First-principles data

Q: What does optB88-vdW//r2SCAN+rVV10 give for the reaction MoO2Cl2 → MoO2Cl* + Cl* at a full inhibitor layer of trimethoxy(propyl)silane (bound by Si(nPr)(OMe)3 → SiC5H13O2* + CH2O* + ½ H2; 2.0 per nm²), less one molecule per cell, on bare Mo(110) (1.54 nm² cell) (remark: not checked against measurements)?
A: The reaction energy with the products still adsorbed, referenced to the separated reactants is -5.12 eV.

Task: estimate the DFT-r2SCAN result for polar orthorhombic (Pca21) ZrO2 with N on 3.12% of the anion sites and compensating vacancies on 1.56% of the O sites (stress-free, Zr32O61N2 cell) (remark: not checked against measurements).
Answer: BH 209 GPa and modulus of rigidity (Hill average) 102 GPa

Q: What does scalar-relativistic Hartree-Fock give for a pair of neutral Ge and Xe atoms in vacuum (head-on impact, CM-frame energies, lowest electronic state obtained) (remark: not checked against measurements)?
A: The distance of closest approach r0 at E = 1 eV is 2.550 Å, the distance of closest approach r0 at E = 3 eV is 2.209 Å, the distance of closest approach r0 at E = 10 eV is 1.847 Å, the distance of closest approach r0 at E = 30 eV is 1.525 Å, the distance of closest approach r0 at E = 100 eV is 1.183 Å and the distance of closest approach r0 at E = 300 eV is 0.914 Å.

Q: What does DD-RSH-CAM give for an interstitial gold atom (Auᵢ) in B1 magnesia (remark: a lower state may be missing; spin-orbit coupling matters here, and is left out; less sure for a partly filled d or f shell; the host's gap may be too wide; this method missed its lab check)?
A: The transition level ε(3+/+) measured from the VBM is 2.23 eV and the transition level ε(3+/+) measured down from the CBM is 6.29 eV.

Task: estimate the binary-encounter-Bethe (BEB) theory on Hartree-Fock orbitals with an ωB97M-V threshold result for gaseous IrCp(C2H4)(CO) (name: carbonyl(cyclopentadienyl)(ethylene)iridium) (remark: not checked against measurements; Hartree-Fock's electronic state may differ from DFT's).
Answer: σ_max (total electron-impact ionization) 23.9 Å² and peak position of the electron-impact ionization cross section 78 eV

Task: estimate the r2SCAN+rVV10 result for H2 adsorbed on OH-terminated a-HfO₂ (6.7 groups/nm²) with MoOCl₄ dissociatively chemisorbed as MoOCl₃* + Cl* (1.19 nm² periodic slab model) (remark: not checked against measurements; one patch of a glass that a learned potential made; the precursor's own reaction is doubtful; the reference surface relaxed to a lower form).
Answer: molecular adsorption energy, E(surface + molecule) − E(surface) − E(molecule) -0.03 eV

Q: What does rev-vdW-DF2 give for the band of the P-H stretch of PH2 bonded to Ge (one mode per cell) at the reacting site after the step PH3(g) → PH2* + H* (at the two atoms of one dimer (bare Ge and bare Ge)) on clean Si(001)-(2×1) surface (slab model with a cell area of 2.4 nm²) (remark: not checked against measurements; the product may have lower forms)?
A: The IR intensity per cell with the field normal to the surface is 0.0 km/mol.

Task: estimate the ωB97X-D3(BJ) result for the gas-phase abstraction TiCpCl3 + CH3 → TiCpCl2 + CH3Cl.
Answer: Ti–Cl bond distance (reacting bond, first reactant) 2.21 Å, Mayer bond order of the first reactant's reacting titanium–chlorine bond 1.14 and q_Hirshfeld(Ti) in the first reactant 0.35 e

Q: What does TASK give for L10 PtZn (P4/mmm) (remark: not checked against measurements)?
A: The Sharvin conductance per unit area through the (001) plane is 0.846 ×10¹⁵ S/m², the Sharvin conductance per unit area through the (100) plane is 0.662 ×10¹⁵ S/m², the Sharvin conductance per unit area through the (110) plane is 0.611 ×10¹⁵ S/m², the Sharvin conductance per unit area through the (101) plane is 0.718 ×10¹⁵ S/m², the Sharvin conductance per unit area through the (111) plane is 0.676 ×10¹⁵ S/m² and the orientation-averaged ballistic conductance per unit area is 0.701 ×10¹⁵ S/m².

Q: What does ωB97M-V//ωB97X-D3(BJ) give for the gas-phase dissociation SiMe3(NEtMe) → SiMe3 + NEtMe (remark: not checked against measurements)?
A: The BDE at 0 K is 4.10 eV.

Q: What does ωB97X-D3(BJ) give for the gas-phase reaction Ru(C2H5)Cp(CO) + Si(OH)(CH3)(OSiH3)2 → RuH(OSi(CH3)(OSiH3)2)(C2H5)Cp(CO) (second reactant: a molecular model of a silanol beside a methyl; surface modeled: a low-k organosilicate) (remark: a species has a lower, rearranged form)?
A: The molar reaction entropy ΔrS at T = 298 K and p = 1 bar is -219.6 J/(mol K) and the reaction zero-point energy change ΔE_ZPE is 6.7 kJ mol⁻¹.

Q: What does transition-state theory on r2SCAN+rVV10 give for the reaction HfCp2Me2 → Hf(C5H5)2Me* + Me* (HfCp2Me2 = bis(cyclopentadienyl)dimethylhafnium) at a full inhibitor layer of acetylacetone (enol) (bound by Hacac → C5H7O2* + ½ H2; 2.7 per nm²) on clean W(110) (1.48 nm² periodic slab, gas held at 10 Pa) (remark: not checked against measurements; from a constrained structure, not a true saddle; the inhibitors move aside, over an unknown barrier; with estimated vibrations)?
A: The log10 of the frequency factor for reaction of the adsorbed molecule in s⁻¹ at 250 °C is 10.0 and the log10 of the rate constant from the adsorbed state in s⁻¹ at 250 °C is -14.0.

Q: What does r2SCAN+rVV10 with PBEsol's Born charges and ε∞ give for SrTiO₃ in its perovskite form ((110) film clamped to the lattice of SrRuO3, space group Cc, pseudocubic axes a ≤ b, single domain at 0 K and fixed strain) (remark: this method missed its lab check; a very soft mode makes the permittivity uncertain normal to the film; functionals disagree over twofold along one direction; functionals disagree on how polar it is; the cell is polar, so this may be a frozen ferroelectric's response; its symmetry isn't settled; omits the quantum motion that keeps real SrTiO3 non-polar)?
A: The avg. static dielectric constant κ is 401, the out-of-plane static dielectric constant is 401, the εa(0) is 485, the static relative permittivity along the b axis is 485 and the c-axis static κ is 233.

Q: What does PBE0-D3(BJ)//ωB97X-D3(BJ) give for the gas-phase ion-pair formation e⁻ + SeO → Se⁺ + O⁻ + e⁻ (remark: not checked against measurements)?
A: The Eth (thermochemical, 0 K) is 12.74 eV.

Q: What does LAK on r2SCAN geometries give for an O atom (bonded to 2 In and 2 Zn; 2.75 Å from the defect) at an O vacancy holding one H (charge +1; as H on metal; the missing O was bonded to 3 In and 1 Zn; nearest metals Zn at 2.2 Å, In at 2.2 Å, In at 2.3 Å, In at 2.3 Å and Zn at 3.4 Å) in a-InZnO (In:Zn = 2:1) (remark: such values missed their lab check; a learned potential made the glass)?
A: The ¹⁷O quadrupolar coupling constant C_Q is -2.80 MHz.

Task: estimate the CCSD(T)//ωB97X-D3(BJ) result for the gas-phase bond fission of InHF yielding InH + F (remark: not checked against measurements).
Answer: BDE at 0 K 3.55 eV

Q: What does PBE0-D3(BJ) on r2SCAN+rVV10 geometries give for the reaction B-O + NH3 → B-NH2 + H-O of one molecule with one B-O bond in borosilicate glass with four B to 15 Si (modelled as Si30B8O72) (at one 1.36 Å bond picked for a low transition state, with the attacked B bonded to 3 O, and the leaving O to 1 B and 1 Si at an angle of 141° to the bond) (remark: the glass is a bond-switching model)?
A: The computed HOMO–LUMO gap at Γ of the initial molecule-free cell is 8.24 eV, the computed zone-centre energy gap of the cell before the neighbouring molecule reacts is 7.73 eV, the computed electronic gap of the cell at k = 0 in the transition state (TS) is 7.33 eV and the computed cell bandgap at the Γ point after the reaction is 7.43 eV.

Task: estimate the B2GP-PLYP-D3(BJ)//ωB97X-D3(BJ) result for the gas-phase ion-pair formation e⁻ + CClBr3 → CBr3⁺ + Cl⁻ + e⁻ (remark: not checked against measurements).
Answer: Eth (thermochemical, 0 K) 7.07 eV

Task: estimate the DFT-r2SCAN result for an O atom (bonded to 3 In and 1 Ga; 2.53 Å from the defect) at interstitial H (charge -1; as a hydroxyl; nearest metals Ga at 2.5 Å, In at 2.6 Å, In at 2.7 Å, Ga at 2.8 Å and In at 3.1 Å) in amorphous In-Ga-Zn oxide (In:Ga:Zn = 4:1:1) (remark: such values missed their lab check; a learned potential made the glass; metals trap two of the electrons, and in HSE06 such forms are almost never as stable as charge +1; includes a lasting rearrangement of the glass).
Answer: ¹⁷O quadrupolar coupling constant C_Q 3.21 MHz and ηQ 0.41

Task: estimate the r2SCAN-D4//ωB97X-D3(BJ) result for the product-side complex on the gas-phase ligand-exchange pathway from CoCl₂ + AlH₃ to CoHCl + AlH₂Cl (2S + 1 = 4) (remark: not checked against measurements).
Answer: relative enthalpy at 298 K (vs. separated reactants) -159.0 kJ mol⁻¹

Task: estimate the DFT-PBEsol result for the band of the symmetric C-H stretch of CH3 bonded to Si (3 modes per cell) at the reacting site after the step O-H* + SiMe3(NMe2) → O-SiMe3* + HNMe2 on hydroxylated (111) surface of bixbyite In₂O₃ with a bridging OH density of 3.4 nm⁻² (slab model with a cell area of 1.8 nm²) (remark: not checked against measurements; the product may have lower forms).
Answer: IR intensity per cell with the field normal to the surface 1.9 km/mol

Task: estimate the harmonic transition-state theory on rev-vdW-DF2 result for the reaction Ti(N(CH3)2)(Cp)* → Ti(Cp)* + N(CH3)2* on Si-terminated TiSi(210) (axes b < c < a) (remark: this method missed its lab check on barriers).
Answer: decadic logarithm of the forward rate coefficient in s⁻¹ at 200 °C 2.2, decadic logarithm of the forward rate coefficient in s⁻¹ at 300 °C 4.3, decadic logarithm of the forward rate coefficient in s⁻¹ at 400 °C 5.8 and log10 of the reverse rate constant in s⁻¹ at 300 °C, per site at unit coverages 10.6

Task: estimate the r2SCAN-D4//ωB97X-D3(BJ) result for gaseous InBr3 (name: indium tribromide) (remark: not checked against measurements).
Answer: vertical ionization energy 10.13 eV, adiabatic ionization potential 10.01 eV, EA_v 1.30 eV, electron affinity E(optimized neutral) − E(optimized anion) 2.53 eV and vertical detachment energy of the anion 3.35 eV

Q: What does LAK on r2SCAN geometries give for an O atom (bonded to 1 In, 1 Ga and 2 Zn; 2.52 Å from the defect) at an O vacancy (charge +2; the missing O was bonded to 2 Ga and 2 Zn; nearest metals Ga at 2.1 Å, Zn at 2.2 Å, Zn at 2.3 Å, Ga at 2.3 Å and In at 3.4 Å) in amorphous InGaZnO₄ cooled from the melt at 3 K/ps (remark: such values missed their lab check; a learned potential made the glass)?
A: The ¹⁷O quadrupolar coupling constant C_Q is 1.03 MHz.

Q: What does LAK + Landauer transport give for the Σ43 (335)[1-10] symmetric tilt grain boundary in rock-salt TiC (remark: the same calculation in r2SCAN missed its lab check on pure metals' clean boundaries)?
A: The resistance-area product is 21.1 fΩ m², the average reflection probability R is 87.6 % and the area-normalised Landauer conductance, G/A is 0.04146 ×10¹⁵ S/m².

Task: estimate the r2SCAN+rVV10 result for tetragonal (P42/nmc) HfO₂ co-doped with Al on 12.5% and Ce on 6.25% of the cation sites, with compensating vacancies on 3.12% of the O sites (stress-free, Hf₂₆Al₄Ce₂O₆₂ SQS supercell, one configuration) (remark: not checked against measurements; the tetragonal cell is distorted, and is tetragonal only on average).
Answer: BH 180 GPa and modulus of rigidity (Hill average) 73 GPa

Task: estimate the PW6B95-D3(BJ)//ωB97X-D3(BJ) result for the gas-phase reaction Hf(CH3O)(MeCp)2(CH3) + cyclo[NHSiH2NHSiH2] → Hf(cyclo[NSiH2NHSiH2])(MeCp)2(CH3) + CH3OH (second reactant: a molecular model of a silazane ring of two Si; surface modeled: silicon nitride) (remark: not checked against measurements; a structure keeps a stray imaginary mode; part of the path wasn't followed, so the barrier may be higher).
Answer: ΔH‡(298 K) relative to separated reactants on the singlet surface 40.0 kJ mol⁻¹

Q: What does r2SCAN + Boltzmann transport with a constant mean free path give for titanium monophosphide (P6₃/mmc) (r²SCAN geometry) (remark: not checked against measurements)?
A: The Δρ⊥/ρ0 (orbital, averaged over three axes, Bλ = 100 T·nm) is 2.2 %, the Δρ⊥/ρ0 (orbital, averaged over three axes, Bλ = 1000 T·nm) is 53 %, the orbital Δρ∥/ρ0 averaged over three axes at Bℓ = 100 T·nm is 1.2 % and the orbital Δρ∥/ρ0 averaged over three axes at Bℓ = 1000 T·nm is 19 %.

Q: What does r2SCAN-D4/SMD//B3LYP-D4 with no outer waters give for the aqueous conversion of [Bi(NO3)(H2O)7]²⁺ (square antiprismatic, singlet, ligand bound by 1 O) to [Bi(NO3)(H2O)5]²⁺ (pentagonal bipyramidal, singlet, ligand bound by 2 O) (balanced by liquid water; ligand, in any protonation state: nitrate) (remark: not checked against measurements)?
A: The ΔG° at 25 °C is 12.1 kJ mol⁻¹.

Q: What does RPBE on rescaled rev-vdW-DF2 geometries give for a single Mg_Si defect in the first atomic layer of Co/Si-terminated CoSi(100) (remark: the same calculation in rev-vdW-DF2 missed its lab check on pure metals)?
A: The ΔE_seg (this site minus the equivalent site at 4.4 Å depth) is -0.55 eV.

Q: What does transition-state theory on rev-vdW-DF2//r2SCAN+rVV10 give for W(CO)6 adsorbed on a full inhibitor layer of (dimethylamino)trimethylsilane (bound by SiMe3(NMe2) + H* → SiC3H9* + C2H7N; 2.8 per nm²) on OH-terminated amorphous SiO₂ (4.1 OH nm⁻²) (1.45 nm² periodic slab model) (remark: not checked against measurements; one patch of a glass that a learned potential made; the slab has a lower form; with estimated vibrations)?
A: The decadic logarithm of the molecular desorption rate constant in s⁻¹ at 150 °C is 12.3.

Task: estimate the DFT-r2SCAN result for a Ga atom (bonded to 4 O; 2.48 Å from the defect) at an O vacancy holding two H (charge 0; as two H on metals; the missing O was bonded to 1 In, 1 Ga and 2 Zn; nearest metals Ga at 1.8 Å, Zn at 1.8 Å, Zn at 2.5 Å, In at 2.9 Å and Zn at 3.5 Å) in amorphous 1:3:6 indium-gallium-zinc oxide (remark: such values missed their lab check; a learned potential made the glass; includes a lasting rearrangement of the glass; the sign means little, as η is near 1).
Answer: ⁷¹Ga quadrupole coupling C_Q (eQV_zz/h) -16.8 MHz and ηQ 0.93